Simulation summary

When monoclinic Si₂GeS₆ (space group C2, monoclinic) is calculated with DFT (PBEsol), the energy relative to the composition-weighted average of SiS₂ and GeS₂ in their P3221 forms is -2.012 meV/atom.